Simulation summary

Formula	Space group	Theory	Elastic constant (C44) [GPa]	Elastic constant (C55) [GPa]	Elastic constant (C66) [GPa]
BaCaSi₂	Pmc2₁	DFT (r2SCAN)	18.1	39.5	27.6